Computed values

We ran DFT-r2SCAN on an Au-on-Ba substitution in cubic perovskite barium metastannate (25% Au doping) (remark: doubtful: the result may have an error that comes from the set-up or the analysis) and found that its mean distance from the doped site to its 12 nearest neighbours is 2.900 Å. When a Mn-on-Fe substitution in L12 Fe₃Pt (16.7% Mn doping) is calculated with DFT-PBEsol, the mean distance from the doped site to its 12 nearest neighbours is 2.613 Å and the change in volume per atom is 2.053 %. When a Zn-on-Pt substitution (site 1 of 3) in tetragonal Pt₃Al [#127] (4.17% Zn doping) is calculated with DFT-r2SCAN (remark: doubtful: the cells may differ in a second way, such as a distortion that only some of them made, so their differences needn't come from the stated change), the mean distance from the doped site to its 12 nearest neighbours is 2.775 Å. We ran DFT (LDA) on a Zn-on-Ag substitution (site 3 of 3) in orthorhombic Ag₃Sb [#25] (1-in-24 replacement) and found that its mean distance from the doped site to its 12 nearest neighbours is 2.938 Å and its change in volume per atom is -0.192 %. When a Cd-on-Cu substitution (next to 3 Al and 9 Cu) in trigonal Co₄Cu₃Al₇ [#156] (11.1% Cd doping) is calculated with DFT-PBE, the mean distance from the doped site to its 12 nearest neighbours is 2.838 Å and the change in volume per atom is 2.199 %. We ran DFT-PBEsol on a Zr-on-Ca substitution in rhombohedral CaB₃C₃ [#160] (1-in-4 replacement) and found that its mean distance from the doped site to its 12 nearest neighbours is 2.578 Å and its change in volume per atom is -3.540 %. We ran DFT-PBE on substitutional Pb in fcc aluminium (1.85% Pb doping) and found that its mean distance from the doped site to its 12 nearest neighbours is 2.991 Å and its change in volume per atom is 2.022 %. When a Pb-on-Bi substitution in tetragonal LiBi [#123] (1-in-16 replacement) is calculated with DFT-r2SCAN, the mean distance from the doped site to its 12 nearest neighbours is 3.260 Å and the change in volume per atom is -0.109 %.